Computed values

compound & space group & functional & result \\
\hline
B$_{5}$CN$_{4}$ & I$\bar{4}$m2, #119 & r2SCAN & density 3.35 g/cm³; energy above competing phases 164 meV/atom; cohesive energy 6.73 eV/atom; states at Fermi level 0.05 per eV per atom \\
AlPSi & Pmn2$_{1}$, #31 & r2SCAN+rVV10 & density 2.33 g/cm³; energy above competing phases 57 meV/atom; cohesive energy 4.46 eV/atom \\
Ir9Si5 & P-3m1 & r2SCAN & density 15.30 g/cm³; energy above competing phases 18 meV/atom; cohesive energy 6.84 eV/atom; states at Fermi level 0.63 per eV per atom \\
Hf3ZrN4 & Pm-3m & r2SCAN & density 12.11 g/cm³; energy above competing phases 51 meV/atom; cohesive energy 7.38 eV/atom; states at Fermi level 0.31 per eV per atom \\
intermetallic Pt$_{2}$BeGa$_{2}$ & P$\bar{3}$m1, #164 & PBEsol & density 12.15 g/cm³; energy above competing phases 65 meV/atom; states at Fermi level 0.27 per eV per atom \\
intermetallic Ca$_{2}$Cu$_{3}$Zn$_{8}$Al$_{6}$ & Cmcm, #63 & r2SCAN & density 5.32 g/cm³; energy above competing phases 10 meV/atom; cohesive energy 2.85 eV/atom; states at Fermi level 0.22 per eV per atom \\
F$_{5}$InOZn$_{2}$ & Cmm2, #35 & r2SCAN+rVV10 & density 5.43 g/cm³; cohesive energy 3.96 eV/atom \\
magnesium cadmium iodide MgCdI$_{4}$ & I$\bar{4}$, #82 & r2SCAN+rVV10 & density 4.42 g/cm³; energy above competing phases 53 meV/atom; cohesive energy 2.41 eV/atom \\